With DFT-r2SCAN, we obtain for Ca<sub>2</sub>Tl<sub>2</sub>N (P-3m1) a λ at the reflectance dip of 600 nm and a reflectivity at the bottom of the spectral dip of 55 %. Calculations on Sc2Bi (I4/mmm) with DFT-r2SCAN yield a λ at the reflectance dip of 640 nm and a reflectivity at the bottom of the spectral dip of 34 %. Calculations on Ru<sub>3</sub>Al<sub>2</sub>Sn (P4/mmm) with DFT-r2SCAN yield a λ at the reflectance dip of 700 nm and a reflectivity at the bottom of the spectral dip of 26 %. Calculations on Ba2PdO4 (I4/mmm) with DFT-r2SCAN yield a λ at the reflectance dip of 500 nm and a reflectivity at the bottom of the spectral dip of 13 %.